## vacant O site in amorphous In–Ga–Zn oxide (In:Ga:Zn = 4:2:3)
HSE06 results
remark: a learned potential made the glass; not checked against measurements
standard deviation over samples of the long-range migration barrier from the deepest site (charge +2): 0.17 eV